Simulation summary

Task: estimate the DFT-PBEsol result for a neutral Co interstitial in IrCoSi4 in R-3m (24-atom cell).
Answer: largest atomic shift in the host crystal 0.097 Å

Task: estimate the DFT-PBEsol result for a neutral Te interstitial in Pb4SnSe4Te in Cm (30-atom cell).
Answer: largest atomic shift in the host crystal 1.181 Å

Q: What does rev-vdW-DF2 give for a neutral Ga interstitial in GaCCl in P-3m1 (24-atom cell)?
A: The largest atomic shift in the host crystal is 1.210 Å.

Q: What does DFT-PBEsol give for a neutral Si interstitial in SnSi4Ge5 in I-4m2 (30-atom cell)?
A: The largest atomic shift in the host crystal is 0.166 Å.

Q: What does r2SCAN+D3(BJ) give for a neutral H interstitial in tantalum tungsten selenide (TaWSe4) in P-3m1 (36 atoms/cell)?
A: The largest atomic shift in the host crystal is 0.080 Å.

Task: estimate the DFT-PBE result for a neutral H interstitial in LaCuOTe (lanthanum copper oxytelluride) in P4/nmm (32 atoms/cell).
Answer: largest atomic shift in the host crystal 0.375 Å

Q: What does DFT-PBEsol give for a neutral native O interstitial in pyrolusite (manganese dioxide) (24 atoms/cell)?
A: The largest atomic shift in the host crystal is 0.349 Å.

Q: What does DFT-PBE give for a neutral H interstitial in M'-yttrium tantalate in P2/c (24 atoms/cell)?
A: The largest atomic shift in the host crystal is 0.240 Å.

Task: estimate the DFT-PBE result for a neutral O vacancy defect (next to 1 Hf and 1 Zr) in hafnium zirconium oxide (HfZr3O8) in I-42m (24 atoms/cell).
Answer: largest atomic shift in the host crystal 0.249 Å

Task: estimate the DFT-PBE result for a neutral native Zn interstitial in magnesium zinc oxide (Mg3ZnO4) in P-6m2 (32 atoms/cell).
Answer: largest atomic shift in the host crystal 1.624 Å

Task: estimate the DFT-PBE result for a neutral native Se interstitial in Pb2SSe in R-3m (28 atoms/cell).
Answer: largest atomic shift in the host crystal 1.152 Å

Task: estimate the DFT-PBE result for a neutral Mo interstitial in TiMoC in P3m1 (27-atom cell).
Answer: largest atomic shift in the host crystal 0.305 Å

Task: estimate the DFT (r2SCAN) result for a neutral Ge interstitial in SnGe2O6 in C2 (36-atom cell).
Answer: largest atomic shift in the host crystal 1.542 Å

Q: What does DFT-PBE give for a neutral H interstitial in fluorite-type cobalt disilicide (24 atoms/cell)?
A: The largest atomic shift in the host crystal is 0.145 Å.

Task: estimate the DFT-PBEsol result for a neutral O interstitial in scandium indium nitride (Sc3In2N5) in C2/m (30 atoms/cell).
Answer: largest atomic shift in the host crystal 0.500 Å

Q: What does DFT-PBE give for a neutral Li interstitial in In2GaN3 in P3m1 (36-atom cell)?
A: The largest atomic shift in the host crystal is 0.136 Å.

Q: What does DFT-PBE give for a neutral native S interstitial in Pb7S6Se in C2/m (28 atoms/cell)?
A: The largest atomic shift in the host crystal is 0.992 Å.

Q: What does PBE+D3(BJ) give for a neutral O interstitial in NbSeTe in P-6m2 (24 atoms/cell)?
A: The largest atomic shift in the host crystal is 0.125 Å.

Q: What does DFT-PBE give for a neutral H interstitial in Cd3Zn2S5 in Cm (30-atom cell)?
A: The largest atomic shift in the host crystal is 0.392 Å.

Q: What does DFT-PBE give for a neutral H interstitial in CaO (quicklime) in I4/mmm ((001)-oriented, in-plane biaxial strain of +3%, supercell size 32 atoms)?
A: The largest atomic shift in the host crystal is 0.266 Å.

Task: estimate the DFT-PBE result for a neutral H interstitial in titanium molybdenum nitride (TiMoN2) in P-3m1 ((0001)-oriented, in-plane biaxial strain of +0.5%, supercell size 36 atoms).
Answer: largest atomic shift in the host crystal 0.085 Å

Task: estimate the DFT (r2SCAN) result for a neutral H interstitial in 1T-platinum ditelluride (27 atoms/cell).
Answer: largest atomic shift in the host crystal 0.536 Å

Task: estimate the DFT-PBE result for a neutral native N interstitial in cubic silicon nitride (28 atoms/cell).
Answer: largest atomic shift in the host crystal 0.636 Å

Q: What does DFT (r2SCAN) give for a neutral C interstitial in intermetallic BaAl2 in Fd-3m (24 atoms/cell)?
A: The largest atomic shift in the host crystal is 0.286 Å.